Computed values

LDA run on ordered Sn0.5Si0.5O2 [Cmmm] finished: lowest Γ-point phonon frequency excluding acoustic modes (imaginary reported as negative) = 98.23 1/cm
PBE run on CsReSe4 [I41/amd] finished: lowest Γ-point phonon frequency excluding acoustic modes (imaginary reported as negative) = -25.26 1/cm
PBE run on ordered W0.5Mo0.5O3 [P4mm] finished: lowest Γ-point phonon frequency excluding acoustic modes (imaginary reported as negative) = -354.7 1/cm
PBEsol run on tetragonal WSi2 [I4/mmm], -3% uniaxial strain along [100] finished: lowest Γ-point phonon frequency excluding acoustic modes (imaginary reported as negative) = 273.4 1/cm
PET-OMAD-S (machine-learned potential) run on Si2Ge2C [Cm] finished: lowest Γ-point phonon frequency excluding acoustic modes (imaginary reported as negative) = 77.95 1/cm
PBE run on NaBiSn2O6 [P4mm] finished: lowest Γ-point phonon frequency excluding acoustic modes (imaginary reported as negative) = -76.93 1/cm, one-third of the trace of the high-frequency dielectric tensor = 4.755, n_avg (long-wavelength limit, mean over directions) = 2.181
SevenNet-l3i5 (machine-learned potential) run on Ta2NbN3 [R32], -1.6% equibiaxial strain in (10-10) finished: lowest Γ-point phonon frequency excluding acoustic modes (imaginary reported as negative) = 154.1 1/cm
AM05 run on Sr2PbTiO6 [P4/mmm] finished: lowest Γ-point phonon frequency excluding acoustic modes (imaginary reported as negative) = -260.1 1/cm